Computed values

one Hf adatom at the triangular-microfaceted B step of the Ag(111) surface was studied in r2SCAN+rVV10 (remark: the adatom is metastable, as it's lower once it enters or rearranges the surface), where its distance to the nearest Ag atom (at the step's foot) equals 2.69 Å, its Bader charge (at the step's foot) equals 1.27 e and its magnitude of its Hirshfeld spin moment (at the step's foot) equals 0.54 μB.